Within r2SCAN+rVV10, Ca₅Ga₂Bi₆ (Pbam, No. 55) (elements: Bi and Ga) is found to have a formation energy E_f of the most favorable Bi–Ga swap defect of 0.99 eV.